Computed values

| formula | symmetry | theory | result |
|---|---|---|---|
| TlAlSi2S6 | I4/mcm, no. 140 | r²SCAN+rVV10 | formation energy -0.87 eV per atom |
| Na4FeO4 | P-1 | DFT (r2SCAN) | net magnetic moment 0.00 μB per atom |